First-principles data

rutile TiO2 in No. 136, Fe_Ti, charge -1, spin 5/2, about D2h symmetry, nucleus: Ti with 6 O at 1.90 to 2.05 Å, 3.51 Å from the atom with the most spin, mean of 4 alike | r²SCAN on HSE06 geometries (remark: hardly checked against measurements for such a metal; in a test radical the isotropic part was over 25% off the all-electron value) | ⁴⁷Ti isotropic hyperfine coupling constant -0.54 MHz | A_dip(⁴⁷Ti) (A∥ = A_iso + 2A_dip) -0.15 MHz